According to LAK on r2SCAN geometries, an O atom (bonded to 2 Ga and 1 Zn; 2.93 Å from the defect) at interstitial H (charge -1; as H on metal; nearest metals Ga at 1.6 Å, Zn at 2.0 Å, Ga at 2.8 Å, In at 3.0 Å and Ga at 3.3 Å) in amorphous InGaZnO<sub>4</sub> (remark: such values missed their lab check; a learned potential made the glass; usually not the lowest form at this charge; includes a lasting rearrangement of the glass; the sign means little, as η is near 1) has a ¹⁷O quadrupolar coupling constant C_Q of -3.99 MHz.